First-principles data

r2SCAN+rVV10 gives an interstitial Mo atom (Mo_i) in trigonal tellurium (P3_121, trigonal) (remark: this charge state isn't settled) a closest molybdenum–tellurium distance, charge state +1 of 2.64 Å and a closest molybdenum–tellurium distance, charge state 0 of 2.65 Å.